Q: What does ωB97M-V//ωB97X-D3(BJ) give for the conversion of gaseous Ta((CH3)3CN)(N(CH3)2)3 and N2H4 into gaseous Ta((CH3)3CNH)(N(CH3)2)3(NH2NH) via addition (remark: not checked against measurements)?
A: The enthalpy of reaction at 298 K is -67.0 kJ/mol, the Gibbs free energy of reaction at 100 °C and 1 bar is 6.4 kJ/mol, the Gibbs free energy of reaction at 200 °C and 1 bar is 25.1 kJ/mol, the Gibbs free energy of reaction at 300 °C and 1 bar is 43.4 kJ/mol and the Gibbs free energy of reaction at 400 °C and 1 bar is 61.3 kJ/mol.

Task: estimate the HSE06 hybrid DFT result for La on Al's site in α-Al2O3 (R-3c) (remark: less sure for a partly filled d or f shell; a charge may not be stable; the host's gap may be too narrow).
Answer: (+1/+2) charge transition level above the VBM 0.49 eV, (+1/+2) charge transition level below the CBM 7.62 eV, (0/+1) charge transition level above the VBM 0.71 eV and (0/+1) charge transition level below the CBM 7.40 eV

Task: estimate the HSE06 hybrid DFT result for Si on In's site next to interstitial O in bixbyite In2O3 (Ia-3) (charge +2, spin 1/2, on the In site with 6 O at a mean 2.19 Å, about C1 symmetry, nucleus: Si with 6 O at 1.73 to 1.92 Å, part of the defect, 1.87 Å from the atom with the most spin) (remark: the isotropic part lacks core polarization).
Answer: ²⁹Si HFC Axx (principal value of smallest magnitude) 12.4 MHz, ²⁹Si hyperfine parameter A2 (principal values ordered by magnitude) 13.5 MHz and largest-magnitude principal value of the ²⁹Si hyperfine tensor 13.6 MHz

Task: estimate the scalar-relativistic ωB97M-V result for an isolated pair of neutral Cl and Pt atoms (lowest electronic state found, classical scattering by the repulsive part of the potential, by centre-of-mass energy) (remark: not checked against measurements).
Answer: σMT(E = 100 eV) 4.06 Å², σMT(E = 300 eV) 2.60 Å², σMT(E = 1000 eV) 1.43 Å² and σMT(E = 3000 eV) 0.737 Å²